Simulation summary

PBE gives orthorhombic perovskite barium titanate (-1.5% isotropic strain within the (010) plane) a maximum distance from Ba to its first-shell neighbors of 3.016 Å and a (010) out-of-plane strain of 0.642 %.